Calculated properties

We ran GGA-PBEsol on NbMoRuCo (space group F-43m) (remark: doubtful) and found that its electronic DOS in a window of about ±0.2 eV centered on the Fermi energy is 1.580 states/eV per atom and its maximum site-projected spin moment is 0.478 Bohr magnetons. We ran rVV10 on C6F8O4 (space group P-1) (external pressure of 1.5 GPa) and found that its atomic volume is 10.8 A^3/atom. We ran MACE-MPA-0 (machine-learned potential) on Zr2MoAg (space group P4/mmm) and found that its elastic stiffness c44 is 31.85 GPa, its Poisson's ratio (Voigt–Reuss–Hill average) is 0.366, its polycrystalline longitudinal elastic wave velocity v_l is 4.511 km s⁻¹, its speed of sound (shear waves, polycrystal) is 2.075 km s⁻¹ and its Debye temperature from elastic wave velocities is 258.6 K. We ran DD-RSH-CAM on Pb2HfTiO6 (space group P4/mmm) and found that its calculated direct band gap is 3.409 eV and its median optical transition energy is 7.834 eV.